Simulation summary

Task: estimate the SevenNet-l3i5 (machine-learned potential) result for TaZnAl$_2$ (space group I4/mmm).
Answer: bulk modulus B$_0$ 133 GPa

Task: estimate the MACE-MPA-0 (machine-learned potential) result for Cr$_8$Ni (space group I4/mmm).
Answer: bulk modulus B$_0$ 170 GPa

Q: What does MACE-MPA-0 (machine-learned potential) give for Hf$_2$TaFe$_4$Ge$_4$ (space group Immm)?
A: The bulk modulus B$_0$ is 180 GPa.

Q: What does r2SCAN meta-GGA give for Sc$_4$SnAsTe$_2$ (space group P2/m) (on the lattice of Sc4GeAsTe2)?
A: The bulk modulus B$_0$ is 86 GPa.

Task: estimate the r2SCAN meta-GGA result for La$_3$AsS$_3$ (space group P2$_1$/m).
Answer: bulk modulus B$_0$ 63 GPa

Task: estimate the PBEsol+D3(BJ) result for magnesium hexafluorostannate (MgSnF$_6$) (space group P312).
Answer: bulk modulus B$_0$ 60 GPa

Task: estimate the DFT-LDA result for Sr$_2$AsCl (space group R-3m).
Answer: bulk modulus B$_0$ 39 GPa

Q: What does GGA-PBEsol give for TaPt$_6$Sb (space group P4/mmm)?
A: The bulk modulus B$_0$ is 229 GPa.

Q: What does PET-MAD-S 1.6 (machine-learned potential) give for CsMg2Zn2As3 (space group Pmmm)?
A: The bulk modulus B$_0$ is 33 GPa.

Q: What does GGA-PBEsol give for CePdAs$_2$ (space group P4/nmm)?
A: The bulk modulus B$_0$ is 107 GPa.

Task: estimate the rev-vdW-DF2 result for Ti2N2BrI (space group Pmm2) (on the lattice of Hf2N2BrI).
Answer: bulk modulus B$_0$ 18 GPa

Q: What does SevenNet-l3i5 (machine-learned potential) give for CrMn2Al5 (space group I4/mmm)?
A: The bulk modulus B$_0$ is 114 GPa.

Q: What does PET-OMat-S (machine-learned potential) give for WPt4Ag3 (space group I4/mmm)?
A: The bulk modulus B$_0$ is 170 GPa.

Q: What does MACE-MPA-0 (machine-learned potential) give for CoAg (space group P21/m) (remark: doubtful)?
A: The bulk modulus B$_0$ is 117 GPa.

Q: What does HSE06 hybrid DFT give for Nb (space group Im-3m)?
A: The bulk modulus B$_0$ is 184 GPa.
In experiments on it, the bulk modulus is 169 GPa (bcc).

Task: estimate the CHGNet 0.3.0 (machine-learned potential) result for TiTaO$_4$ (space group I-4m2).
Answer: bulk modulus B$_0$ 114 GPa

Task: estimate the PET-MAD-S 1.6 (machine-learned potential) result for Cd$_2$Hg$_2$Se$_3$Te (space group P3m1).
Answer: bulk modulus B$_0$ 44 GPa

Task: estimate the PET-OMat-S (machine-learned potential) result for ScMnNS (space group P4/mmm).
Answer: bulk modulus B$_0$ 100 GPa

Task: estimate the MACE-MPA-0 (machine-learned potential) result for BaAl$_4$S$_7$ (space group C2/c).
Answer: bulk modulus B$_0$ 38 GPa

Q: What does r2SCAN meta-GGA give for Y$_2$CrAlO$_6$ (space group P4/mmm) (remark: not the ground state)?
A: The bulk modulus B$_0$ is 217 GPa.

Q: What does HSE06 hybrid DFT give for CaYCo$_2$Si (space group Imm2)?
A: The bulk modulus B$_0$ is 80 GPa.

Task: estimate the SevenNet-0 (machine-learned potential) result for Heusler TiRu$_2$Ga (space group Fm-3m).
Answer: bulk modulus B$_0$ 201 GPa

Task: estimate the r2SCAN meta-GGA result for Ba$_2$UNiO$_6$ (space group Fm-3m).
Answer: bulk modulus B$_0$ 126 GPa

Task: estimate the SevenNet-0 (machine-learned potential) result for Rh$_3$Co$_4$Pt (space group Pmm2).
Answer: bulk modulus B$_0$ 216 GPa

Task: estimate the HSE06+D3 result for InSeS (space group C2/m).
Answer: bulk modulus B$_0$ 46 GPa

Q: What does SevenNet-0 (machine-learned potential) give for InAl4NAs4 (space group Imm2)?
A: The bulk modulus B$_0$ is 62 GPa.

Q: What does vdW-DF-cx give for TlNa2Bi (space group Pmmn)?
A: The bulk modulus B$_0$ is 22 GPa.

Q: What does rVV10 give for MnIrCoAl (space group P4/nmm)?
A: The bulk modulus B$_0$ is 198 GPa.

Task: estimate the PET-MAD-S 1.6 (machine-learned potential) result for YZr$_2$Rh$_4$Zn (space group R-3m).
Answer: bulk modulus B$_0$ 145 GPa

Task: estimate the PET-MAD-S 1.6 (machine-learned potential) result for V$_5$Pb (space group Cmmm).
Answer: bulk modulus B$_0$ 159 GPa

Q: What does PET-OMat-S (machine-learned potential) give for PdPbS (space group Pca2$_1$) (on the lattice of PdSnS)?
A: The bulk modulus B$_0$ is 112 GPa.

Task: estimate the GGA-PBEsol result for NaMoTl$_2$F$_6$ (space group Fm-3m).
Answer: bulk modulus B$_0$ 49 GPa